DFT-r2SCAN gives Sc2TcAl (P4/mmm, no. 123) a magnetization M of 0.0 μ_B/atom.
DFT-r2SCAN predicts that TlHgInTe4 (I-4, no. 82) has a magnetization M of 0.0 μ_B/atom.